## InGaZnO4 (amorphous, quench rate = 3 K/ps), O atom (bonded to 1 In and 2 Ga; 2.91 Å from the defect) at an O vacancy holding one H (charge +1; as H on metal; the missing O was bonded to 1 In, 1 Ga and 1 Zn; nearest metals Ga at 1.9 Å, Zn at 1.9 Å, In at 2.2 Å, Ga at 3.5 Å and Ga at 3.5 Å)
r2SCAN results
remark: such values missed their lab check; a learned potential made the glass
quadrupole coupling C_Q of ¹⁷O: 5.50 MHz
field-gradient asymmetry η: 0.27

## tungsten hemicarbide [P-31m, #162], Na(i) migration
optB86b-vdW on r²SCAN geometries results
remark: not checked against measurements
migration barrier (within the (001) plane): 1.48 eV
migration barrier (in all three dimensions): 2.91 eV
solution energy at the highest saddle (against bulk Na): 7.64 eV

## bare (10-10)-oriented GaN surface, ordered monolayer of the phosphonic acid C12H11O3P (R-PO(OH)2 → RPO3H* + H*, R = biphenyl-4-yl, H* on a surface anion), 4.06 molecules per nm², 2 per cell
optB88-vdW on rev-vdW-DF2 geometries results
remark: this kind of calculation missed its lab check; such changes were mostly too negative; protons moved, so the layer isn't quite the equation's product
change in work function on coating (the step in the vacuum level, with no band bending): 0.12 eV

## gas-phase dissociative ionization e⁻ + CrO2Et2 → CrO2Et⁺ + C2H5 + 2 e⁻
B2GP-PLYP-D3(BJ)//ωB97X-D3(BJ) results
remark: not checked against measurements
thermochemical threshold energy at 0 K: 10.78 eV

## bare (100)-oriented MgO surface, ordered monolayer of the thiol C18H38S (R-SH → RS* + H*, R = octadecyl, H* on a surface anion), 3.79 molecules per nm², 1 per cell
r²SCAN+rVV10 on rev-vdW-DF2 geometries results
remark: this kind of calculation missed its lab check; such changes were mostly too negative; protons moved, so the layer isn't quite the equation's product
change in work function on coating (the step in the vacuum level, with no band bending): -1.02 eV

## α-quartz silicon(IV) oxide [P3221, #154], C(O)-V(O) associate, net spin 1 μB at charge +1 and 2 μB at charge 0
r²SCAN + one-dimensional multiphonon theory with HSE06 coupling results
remark: the spin is unsure; a lower electronic state was found; the carrier changes its orbital on the way; one vibration describes it poorly; such values missed their lab check badly, and real capture can be far faster
direct multiphonon capture cross-section at 300 K (hole capture at charge 0): 3.7e-18 cm²

## interstitial O in amorphous In-Ga-Zn oxide (In:Ga:Zn = 2:1:3), at a site where it rests at charge 0 as a peroxide ion, with O bonded to Ga at 1.91 Å, In at 2.38 Å, and O bonded to Zn at 2.01 Å, Zn at 2.02 Å, Zn at 2.15 Å
r2SCAN results
remark: a learned potential made the glass; not checked against measurements, and a related check on crystals missed; a single hole may be bound too weakly; one site in one model; includes a lasting rearrangement of the glass
transition level below conduction band (-1/-2): 0.81 eV
transition level above valence band (-1/-2): 0.19 eV

## non-crystalline In-Ga oxide of metal composition In:Ga = 1:5, O atom (bonded to 2 In and 1 Ga at 1.84 to 2.17 Å), defect-free, quenched sample 5
HSE06 on r²SCAN geometries results
remark: such values missed their lab check; a learned potential made the glass
quadrupole coupling C_Q of ¹⁷O: -3.25 MHz

## reaction Cu(acac)2* → Cu(CH3C(O)CHC(CH2)O)(acac)* + H* on Al-terminated θ-CuAl2(001) precovered with 16.4 H per nm², 1.83 nm² cell, acac: acetylacetonate
harmonic transition-state theory on optB88-vdW//rev-vdW-DF2 results
remark: the same calculation in rev-vdW-DF2 missed its lab check on clean surfaces' barriers; the surface itself rearranges; the layer rearranges into a higher form than its reference, and a lower one may exist; the barrier may be too high, as the path starts above the reactants' lowest state; may include a further rebuilding of the surface; may be too fast, as any rise to the separated fragments isn't counted
log10 of the forward rate constant in s⁻¹ (200 °C): -5.1
log10 of the forward rate constant in s⁻¹ (300 °C): -2.1
log10 of the forward rate constant in s⁻¹ (400 °C): 0.1

## C_i near the SiO2/4H-SiC(1-100) interface, 0.9 Å into the 4H-SiC from interface 1, bonded to 3 C at charge +2, bonded to 3 C + 1 Si at charge -2
r2SCAN results
remark: one site in one model; includes a wider rearrangement of the stack; the defect moves or rebonds away from this site; the same calculation in HSE06 missed its lab check
effective correlation energy U (charge +1): 1.19 eV
effective correlation energy U (charge 0): 1.27 eV
effective correlation energy U (charge -1): 0.53 eV

## Ru(0001) (clean), band of the up-and-down vibration of H bonded to three Ru (one mode per cell) at the reacting site before the step NMe2* + H* → HNMe2 (earlier: HNMe2 dissociates at a bond to H), 1.0 nm² cell
r²SCAN+rVV10 results
remark: not checked against measurements
infrared intensity (per cell, field normal to the surface): 0.1 km/mol

## thermal ALD of Mo5Si3 on Si-terminated Mo5Si3(110) from Mo(C6H6)2, then SiHCl3, then H2, doses: 10 Pa for 2 s then 100 Pa for 10 s then 100 Pa for 10 s, with 5 s purges
a mean-field microkinetic model on r²SCAN+rVV10//rev-vdW-DF2 (worse than guessing on published processes) results
remark: this model missed its lab check; the model has no sink for the precursor's carbon, so any that stays limits growth; some by-products' volatility is assumed; no growth of Mo5Si3; that may be false, as this functional puts deposition too far uphill; the lack of growth may be false, as a ligand can't leave in the model
net Mo growth per cycle (100 °C): 0.00 atoms/nm²
net Si growth per cycle (100 °C): 0.00 atoms/nm²
net Mo growth per cycle (200 °C): 0.00 atoms/nm²
net Si growth per cycle (200 °C): 0.00 atoms/nm²
net Mo growth per cycle (300 °C): 0.00 atoms/nm²
net Si growth per cycle (300 °C): 0.00 atoms/nm²

## isolated W atom adsorbed on 1L-WS2 at +1.5% biaxial strain
r²SCAN+rVV10 results
distance to the nearest S atom (at the easiest hop's saddle): 2.52 Å
height above the clean surface's outermost atom (at the easiest hop's saddle): 1.94 Å
Bader charge (at the easiest hop's saddle): 0.47 e
magnitude of its Hirshfeld spin moment (at the easiest hop's saddle): 4.73 μB

## β-gallium sesquioxide, C(O)-Fe(Ga) associate, charge +1, spin 2, on the Ga site with 6 O at a mean 2.00 Å and the O site with 3 Ga at a mean 1.87 Å, about Cs symmetry, nucleus: O with 3 Ga at 1.83 to 2.08 Å and 1 Fe at 2.10 Å, 2.1 Å from the atom with the most spin, mean of 2 alike
r²SCAN on HSE06 geometries results
remark: may be spin-contaminated
quadrupole coupling eQVzz/h of ¹⁷O: -2.55 MHz
net spin on the atom (in its Voronoi cell): 0.049 electrons

## the reaction Ni(CH2CHCH2)(Cp)* → Ni(Cp)* + CH2CHCH2* on Al-terminated Ni2Al3(10-11)
rev-vdW-DF2 results
remark: this method missed its lab check
activation barrier from the adsorbed reactant: 0.29 eV
energy of the transition state relative to the gas-phase reactant: -0.87 eV

## monoclinic ZrO2 [P21/c], Mn on Zr's site, charge 0, spin 3/2, about C1 symmetry, nucleus: Zr with 7 O at 2.04 to 2.26 Å, 3.12 Å from the atom with the most spin
HSE06 results
remark: hardly checked against measurements for such a metal; the isotropic part is numerically unsure by about 3 MHz; the isotropic part lacks core polarization
principal ⁹¹Zr hyperfine value (smallest in size): -4.64 MHz
principal ⁹¹Zr hyperfine value (middle in size): -5.30 MHz
principal ⁹¹Zr hyperfine value (largest in size): -7.02 MHz